DFT results

As₄CdGa₂Sn (space group I-42m, #121) was studied in rev-vdW-DF2, where its energy of formation equals -0.2 eV/atom.
Within r2SCAN+SOC, AgI₆K₂Y (space group R3, #146) is found to have an energy of formation of -1.5 eV/atom.
Within GGA-PBEsol, La₂Ni₂Zn (space group C2/m, #12) is found to have a lattice constant a of 6.915 Å, a lattice constant b of 8.366 Å, a lattice constant c of 4.323 Å, a density of 7.824 g/cm³, a mean distance to the nearest neighbour of 2.685 Å and a mean distance from Ni to its 10 nearest neighbours of 2.839 Å.
Within HSE, Na7LiS4 (space group Pm) is found to have a highest zone-centre vibration of the computed cell of 317.2 cm⁻¹ and an energy of mixing from Li2S and Na2S in the Pnma structure of 0.342 meV/atom.